formula; symmetry; system; method; remark; result
MoS2 grown in a hydrogen ambient (10^0 bar, 1100 °C, anion share 0.75) with P at a doping level of 10^20.62 cm⁻³; -; -; VASP (PBEsol); hydrogen from H2 or its compound with the anion, whichever gives it the lower chemical potential; "log10 of the holes per cm³ 20.32; log10 of the compensating charge per cm³ 20; log10 of the solubility per cm³ 18.79; supersaturation 0.784 eV"
CsAs4O6I; P6/mmm, hexagonal; -; r²SCAN+rVV10; -; volume 20 Å³ per atom
Ti5Li4O12; C2/c, monoclinic; -; DFT-r2SCAN; -; formation energy -3.1 eV per atom
CoMg5; P6_3/mmc, hexagonal; -; DFT-r2SCAN; -; volume 20 Å³ per atom
AlPt2Zr3Sc2; Cmcm, orthorhombic; -; a learned potential, which relaxed it where DFT didn't; -; "volume, as a learned potential alone relaxes it 19.83 Å³ per atom; formation energy, as a learned potential alone relaxes it -0.714 eV per atom; energy above rivals, as a learned potential alone relaxes it 100 meV per atom"
Fe2Mo2WP5; P-6m2, hexagonal; -; DFT-r2SCAN; the magnetic order is undecided; "largest atomic moment 1.79 μB; magnetisation 0.00 T; size of the spin polarisation at Fermi level 0.0 %; lead of parallel spins over the best other order -2 meV per magnetic atom"
PtRb2F6; P-3m1, trigonal; -; DD-r²SCANH with spin-orbit coupling; -; theoretical band gap 7.9 eV
C14 Laves phase Re2Sc; -; -; DFT-PBE; -; "density 13.31 g/cm³; energy above competing phases -160 meV/atom; cohesive energy 6.94 eV/atom; states at Fermi level 0.75 per eV per atom"
Sr2LiIO6; C2/m, monoclinic; -; DFT-r2SCAN; -; "binding energy of a hydrogen-like donor 80.62 meV; orbital radius of a hydrogen-like donor 6.3 Å; static permittivity that screens a point charge 14.9"
Si: silicon with 2 N and 1 H added, in charge state +1, structure fbf200; -; -; DFT-r2SCAN; -; energy from the start -1.86 eV
cation-first AlGaAs2/GaAs interface with GaAs under +1% strain; -; -; DFT-PBEsol; -; size of the barrier's strain 0.866 %
Al9Ru2Ba; P6/mmm, hexagonal; -; DFT-r2SCAN; -; "density 4.17 g/cm³; energy above competing phases 36 meV/atom; cohesive energy 4.39 eV/atom; states at Fermi level 0.39 per eV per atom"
B2SeS; R-3m, rhombohedral; -; DFT-HSE06; -; theoretical band gap 2.6 eV
HgMg4Cl10; R-3m, rhombohedral; -; r²SCAN+rVV10; -; "hole self-trapping energy 0.45 eV; depth of the self-trapped hole's level 1.24 eV; hole hopping barrier 0.17 eV"
ThN2H2; Pnma, orthorhombic; -; r²SCAN+rVV10; -; magnetic moment 0.0 μB per atom
LuPt2Si2; Fmmm; -; DFT-r2SCAN; -; magnetic moment 0.0 μB per atom
Ni4Sb3Te3; Pm, monoclinic; (001) face; learned potential, on a structure that it relaxed and DFT didn't; -; "adsorption energy of C by a learned potential, which relaxed the structure 4.23 eV; adsorption energy of CH3 by a learned potential, which relaxed the structure 0.56 eV; adsorption energy of C less that of CH3 by a learned potential, which relaxed the structure 3.67 eV"
GaAs incorporating 50% GaP and 10^18.3 beryllium atoms per cm³, grown at 800 °C with anion share 0.6 under a hydrogen pressure of 10^−1 bar and subsequently heat-treated at 550 °C; -; -; HSE (33% exact exchange) defect energies in mass action; -; "log10 of the holes per cm³ 18.22; log10 of the compensating charge per cm³ 13.84"
LaNi2In; Pmma; -; DFT-r2SCAN; -; formation energy -0.4 eV per atom
OsThGe2; Immm, orthorhombic; (001) face; DFT-r2SCAN; on (001), nearest to Ge and Th; energy of CH4's fragments side by side in r2SCAN 0.32 eV
4 µm thick silicon with 1 × 10¹⁵ cm⁻³ background doping and S–Ga centers; -; -; VASP (PBE, full mesh); -; "first level above the valence edge 0.791 eV; last level's depth under the conduction edge 0.363 eV; log10 of the dark current -18.2 A/cm²"
LaRh; Pm-3m; (210) surface; r²SCAN+rVV10; perhaps lowered by a distortion; surface energy 1.1 J/m²
TlNa3I4; I4/mmm, tetragonal; -; r²SCAN+rVV10; -; "density 4.54 g/cm³; energy above competing phases 32 meV/atom; cohesive energy 2.70 eV/atom"
Al2Os2Si; I4/mmm, tetragonal; -; DFT-r2SCAN; -; magnetic moment 0.0 μB per atom
Pb2Hf2B; P-3m1, trigonal; -; DFT-r2SCAN; -; "density 11.90 g/cm³; cohesive energy 5.20 eV/atom; states at Fermi level 0.75 per eV per atom"
Ga3CuPr; I4mm, tetragonal; interstitial H atom (H_{i}); DFT-r2SCAN; 4f moments left out; "binding energy of one added H atom -0.44 eV; volume that one added H atom takes up 3.5 Å³; change of the cell's net moment with one H atom added 0.00 μB"
Hg4Hf6C5; R-3m, rhombohedral; -; r²SCAN, for its lowest face; -; "surface energy 0.50 J/m²; work function 4.41 eV"
IrTi2; I4/mmm, tetragonal; -; DFT-PBE; -; formation energy -0.7 eV per atom
Ir2Ba; Fd-3m, cubic; -; DFT-PBE; -; magnetic moment 0.0 μB per atom
0.5 µm of AlInAs2, doped to 5e16 cm⁻³; -; -; PBE phonon scattering with HSE06-matched bands in an energy-diffusion equation; -; electrons' drift velocity at breakdown 0.516 10⁷ cm/s
SnS + 50% SnSe (dopants: Na 10^19.1/cm³ and Cl 10^16.3/cm³, growth conditions: 625 °C and anion share 1); -; -; VASP (PBEsol with hybrid band edges); -; "log10 of the holes per cm³ 19.66; log10 of the compensating charge per cm³ 16.19; log10 of the solubility per cm³ 20.38; supersaturation -0.164 eV"
Be2PoTe; R3m, rhombohedral; -; r²SCAN+rVV10; -; formation energy -0.3 eV per atom